First-principles data

Calculations on Cu₅Co₄Si₃ (P4̄3m) with rev-vdW-DF2 (remark: doubtful: it includes the strain energy of another functional's geometry) yield a ΔHf of 0.16 eV atom⁻¹.